DFT results

Ba$_{12}$CaAu$_{7}$(11$\bar{2}$0) surface in R$\bar{3}$ by learned potential, on a structure that it relaxed and DFT didn't → MLIP adsorption energy of H (MLIP-relaxed structure, no DFT relaxation) -0.491 eV, MLIP adsorption energy of CO at the MLIP-relaxed geometry, without DFT relaxation -0.96 eV, MLIP-predicted ΔE_H* − ΔE_CO* on a structure relaxed with the MLIP only 0.47 eV
Ti3Cu4 in I4/mmm, (001) surface, slab: large by learned potential, on a structure that it relaxed and DFT didn't → MLIP adsorption energy of H (MLIP-relaxed structure, no DFT relaxation) -0.65 eV
TbRe$_{2}$SiC(112) surface in Cmcm, slab: large by learned potential, on a structure that it relaxed and DFT didn't → MLIP adsorption energy of H (MLIP-relaxed structure, no DFT relaxation) -1.01 eV
Ni7B3 in P63mc, (10-10) surface by learned potential, on a structure that it relaxed and DFT didn't → MLIP adsorption energy of H (MLIP-relaxed structure, no DFT relaxation) -0.39 eV
Co3Si2 in P-3m1, (0001) surface, slab: large by learned potential, on a structure that it relaxed and DFT didn't → MLIP adsorption energy of H (MLIP-relaxed structure, no DFT relaxation) 0.01 eV, MLIP adsorption energy of O (MLIP-relaxed structure, no DFT relaxation) 0.06 eV, hydrogen adsorption energy minus oxygen adsorption energy from a machine-learning force field (MLFF), on an MLFF-optimised structure not optimised by DFT -0.06 eV
BiNi$_{4}$O$_{8}$(0001) surface in R$\bar{3}$m, slab: large by learned potential, on a structure that it relaxed and DFT didn't → MLIP adsorption energy of H (MLIP-relaxed structure, no DFT relaxation) -1.56 eV, MLIP adsorption energy of O (MLIP-relaxed structure, no DFT relaxation) 3.21 eV, hydrogen adsorption energy minus oxygen adsorption energy from a machine-learning force field (MLFF), on an MLFF-optimised structure not optimised by DFT -4.77 eV
TiCoSi(11$\bar{2}$1) surface in P$\bar{6}$2m, slab: large by learned potential, on a structure that it relaxed and DFT didn't → MLIP adsorption energy of H (MLIP-relaxed structure, no DFT relaxation) -0.92 eV, MLIP adsorption energy of N (MLIP-relaxed structure, no DFT relaxation) -1.44 eV, hydrogen adsorption energy minus nitrogen adsorption energy from a machine-learning force field (MLFF), on an MLFF-optimised structure not optimised by DFT 0.52 eV
In$_{2}$V$_{2}$O$_{7}$(010) surface in C2/m by learned potential, on a structure that it relaxed and DFT didn't → MLIP adsorption energy of H (MLIP-relaxed structure, no DFT relaxation) -0.64 eV, MLIP adsorption energy of CH$_{3}$ at the MLIP-relaxed geometry, without DFT relaxation 0.21 eV, MLIP-predicted ΔE_H* − ΔE_CH$_{3}$* on a structure relaxed with the MLIP only -0.85 eV
Zr$_{5}$Sn$_{3}$O(11$\bar{2}$2) surface in P6$_{3}$/mcm by learned potential, on a structure that it relaxed and DFT didn't → MLIP adsorption energy of H (MLIP-relaxed structure, no DFT relaxation) -1.16 eV
KPd3Te4 in Fmm2, (001) surface by learned potential, on a structure that it relaxed and DFT didn't → MLIP adsorption energy of H (MLIP-relaxed structure, no DFT relaxation) 0.32 eV
Heusler Co$_{2}$ZrSn(110) surface, slab: large by learned potential, on a structure that it relaxed and DFT didn't → MLIP adsorption energy of H (MLIP-relaxed structure, no DFT relaxation) -0.91 eV, MLIP adsorption energy of Cl (MLIP-relaxed structure, no DFT relaxation) -2.44 eV, hydrogen adsorption energy minus chlorine adsorption energy from a machine-learning force field (MLFF), on an MLFF-optimised structure not optimised by DFT 1.54 eV
K$_{2}$Fe$_{4}$O$_{7}$(10$\bar{1}$0) surface in P$\bar{3}$1m, slab: large by learned potential, on a structure that it relaxed and DFT didn't → MLIP adsorption energy of H (MLIP-relaxed structure, no DFT relaxation) -0.67 eV
Fe4Al3Si in I4/mmm, (101) surface, slab: large by learned potential, on a structure that it relaxed and DFT didn't → MLIP adsorption energy of H (MLIP-relaxed structure, no DFT relaxation) -0.44 eV, MLIP adsorption energy of Cl (MLIP-relaxed structure, no DFT relaxation) -1.41 eV, hydrogen adsorption energy minus chlorine adsorption energy from a machine-learning force field (MLFF), on an MLFF-optimised structure not optimised by DFT 0.97 eV